{"formula": "the gas-phase dissociative ionization e⁻ + Fe(CO)3(CNMe) → Fe(CO)3⁺ + CNMe + 2 e⁻", "case": "CNMe: methyl isocyanide", "xc": "ωB97M-V//ωB97X-D3(BJ)", "remark": "not checked against measurements; far from the other functionals; a ground state's spin is unsure", "0 K thermochemical threshold energy [eV]": 8.15}
{"formula": "amorphous InGaZnO4", "case": "O atom (bonded to 2 Ga and 1 Zn at 1.80 to 2.06 Å), defect-free, quenched sample 2", "xc": "HSE06 on r²SCAN geometries", "remark": "such values missed their lab check; a learned potential made the glass", "¹⁷O NMR quadrupolar coupling parameter C_Q [MHz]": 5.78}
{"formula": "c-Si", "case": "point defect Ti_i, in its lowest form at each charge", "xc": "hybrid DFT (HSE06)", "(2+/+) thermodynamic transition level above the valence band edge [eV]": 0.13, "pressure coefficient of the (+2/+1) transition level relative to the valence band maximum [meV/GPa]": -13, "pressure dependence of the (+2/+1) level depth below EC, d(EC − ET)/dP [meV/GPa]": -5, "measured": "Si (Fd-3m): defect level above the valence band = 0.29 eV (for Ti, double donor, interstitial Ti)"}
{"formula": "Cl-adsorbed Mo(100) (θ = 5.1 Cl/nm², initially adsorbate-free surface)", "case": "0.79 nm² cell", "xc": "r²SCAN+rVV10", "remark": "a rebuilt layer, which a real surface needn't reach; r2SCAN+rVV10's magnetism here may be an artefact", "initial mean Bader charge of surface Mo later bonded to 1 added Cl [e]": -0.10, "mean net atomic charge (Bader) after modification, surface Mo with 1 added Cl neighbours [e]": 0.25, "mean interatomic distance, prior to modification, along the Mo–Mo back bonds that stay intact, for surface Mo binding 1 added Cl [angstrom]": 2.692, "avg. Mo-Mo back bond length, modified surface, intact bonds, surface Mo with 1 added Cl [angstrom]": 2.864}
{"formula": "formation of the H⁺ fragment ion from gaseous AlH(NH2)2⁺ by neutral loss of Al(NH2)2", "xc": "ωB97M-V//ωB97X-D3(BJ)", "remark": "not checked against measurements", "dissociation energy at 0 K [eV]": 8.08}
{"formula": "the gas-phase dissociation SiMeI → SiMe + I", "xc": "CCSD(T)//ωB97X-D3(BJ)", "remark": "not checked against measurements", "bond dissociation energy (BDE) at 0 K [eV]": 3.01}
{"formula": "alpha-quartz SiO2", "sg": "P3221, #154", "case": "nearest-neighbor Ga_Si–H_i pair, charge 0, C1 symmetry, atom: the defect's H, with 1 O as neighbours", "xc": "DFT (r2SCAN)", "Einstein frequency along the stiffest axis (all other atoms fixed) [cm⁻¹]": 3420, "second-highest vibrational wavenumber from the single-atom partial Hessian (all other atoms frozen) [cm⁻¹]": 1117, "single-atom vibrational frequency in the softest direction with all other atoms frozen [cm⁻¹]": 524}
{"formula": "OH-covered monoclinic HfO2(-111) (2.3 terminal OH nm⁻², 2.3 bridging OH nm⁻², 2.3 H2O nm⁻²)", "case": "band of the free O-H stretch of hydrogen-bonded OH2 bonded to Hf (3 modes per cell), 1.3 nm² cell", "xc": "DFT (PBEsol)", "remark": "such values missed their lab check in r2SCAN+rVV10", "harmonic vibrational frequency (intensity-weighted average) [cm⁻¹]": 3612}
{"formula": "polar orthorhombic (Pca21) Hf0.5Zr0.5O2 with Mg on 3.12% of the cation sites and compensating vacancies on 1.56% of the O sites", "case": "(111) film at +1% biaxial strain, one quasi-random Zr16Hf15MgO63 cell, uniform polarization reversal with the polar and spacer layers swapping roles", "xc": "DFT (PBEsol)", "remark": "not checked against measurements", "energy offset of the reversed-polarization state from the starting state, without dopant migration [meV per formula unit]": 15.4, "Psp (half the switching charge along c) [μC/cm²]": 48.6}
{"formula": "Zr(NEtMe)4 adsorbed on bare Ru(0001)", "case": "coverage 0.63 per nm², intact", "xc": "r²SCAN+rVV10", "total Bader charge summed over the adsorbate atoms, net of nuclear charge [e]": 0.06, "work function change upon adsorption [eV]": -1.70}
{"formula": "N-covered θ-CuAl2(001) surface with Al termination (atomic N adlayer)", "case": "1.46 nm² cell", "xc": "optB88-vdW//rev-vdW-DF2", "remark": "not checked against measurements; the surface itself rearranges; lies above a mixture of thinner and denser layers in rev-vdW-DF2", "E_form per adsorbate (mean, 2.7 nm⁻², N2(g) reference) [eV]": -1.81, "E_form per adsorbate (mean, 5.5 nm⁻², N2(g) reference) [eV]": -1.85, "E_form per adsorbate (mean, 8.2 nm⁻², N2(g) reference) [eV]": -1.92, "E_form per adsorbate (mean, 11.6 nm⁻², N2(g) reference) [eV]": -1.81, "E_form per adsorbate (mean, 12.3 nm⁻², N2(g) reference) [eV]": -1.72, "E_form per adsorbate (mean, 13.0 nm⁻², N2(g) reference) [eV]": -1.69}
{"formula": "amorphous Ga-Zn-O with Ga:Zn = 1:5", "case": "O atom (neighbours Ga at 1.87 Å (which has 3 O), Zn at 2.04 Å (4 O), Zn at 2.04 Å (4 O), Zn at 2.14 Å (4 O); 3.43 Å from the defect) at an O vacancy (charge +1; the missing O was bonded to 1 Ga and 3 Zn; nearest metals Ga at 1.7 Å, Zn at 1.8 Å, Zn at 2.8 Å, Zn at 2.8 Å and Zn at 3.1 Å)", "xc": "DFT (r2SCAN)", "remark": "a learned potential made the glass; this form is never the stable one in HSE06", "spin-up minus spin-down s-electron count in the atomic PAW sphere [electrons]": 0.004, "p component of the local spin magnetization in the PAW sphere [electrons]": 0.050}
{"formula": "amorphous Al2O3 bearing 7.2 fluorine atoms per square nanometer", "case": "F atom (bonded to Mo; F-Mo 1.82 Å; one of 4 alike) of intact adsorbed MoF6, coverage 0.90 per nm²", "xc": "r²SCAN on r²SCAN+rVV10 geometries", "remark": "one small patch, and a learned potential made the glass; the surface is metastable, as it has a lower form; at best metastable, as a reacted form is lower; less sure, as electrons probably drifted into a level that the hole pulls down", "Bader atomic charge q(F) in the core-hole final state, hole charge counted [e]": 0.07, "core-hole-induced increase in the adsorbate's Bader electron count (overestimates CT)": 0.43}
{"formula": "gas-phase dissociation EtSH → CH2CH2SH + H", "case": "parent molecule: ethanethiol", "xc": "CCSD(T)//ωB97X-D3(BJ)", "remark": "not checked against measurements", "bond dissociation energy (BDE) at 0 K [eV]": 4.27}
{"formula": "SrAu5", "sg": "P6/mmm, #191", "case": "(10-11) top surface, current in that plane and perpendicular to [-12-10], single crystal with fully diffuse surfaces", "xc": "r²SCAN + a Boltzmann size-effect model", "remark": "not checked against measurements; its bulk resistivity comes from a calculation that missed its lab check", "film resistivity ρ at t = 5 nm, T = 295 K [μΩ cm]": 35.9, "film resistivity ρ at t = 10 nm, T = 295 K [μΩ cm]": 25.5, "film resistivity ρ at t = 20 nm, T = 295 K [μΩ cm]": 20.3}
{"formula": "bare TiN(100)", "case": "surface N atom (bonded to 6 Ti; 2.2 Å below the surface's top heavy atom; one of 13 alike)", "xc": "r²SCAN+rVV10", "shortest N–Ti bond [angstrom]": 2.00, "largest bond length d(N–Ti) [angstrom]": 2.13}